First-principles data

With DFT-r2SCAN, we obtain for Li2ZrN2 (P-3m1) a V/N of 10.1 Å³/atom. With r2SCAN+rVV10, we obtain for Ca$_{3}$CuSi$_{2}$ (Pnma, no. 62) a V/N of 24.0 Å³/atom. Calculations on Pd$_{5}$TlSb$_{3}$ (Cmcm, no. 63) with DFT-r2SCAN yield a V/N of 21.3 Å³/atom. With DFT-r2SCAN, we obtain for La2ZnPtO6 (P21/c) a V/N of 12.6 Å³/atom.